tetragonal Hg2 Mg1 Mn1 Te4 [P-4m2, tetragonal] by DFT-r2SCAN (remark: not the ground state) -> lowest optical phonon frequency at Γ (imaginary shown as negative) 22.04 cm⁻¹
InNiF6 [R-3] by PET-OMat-S (machine-learned potential) -> lowest optical phonon frequency at Γ (imaginary shown as negative) 123.7 cm⁻¹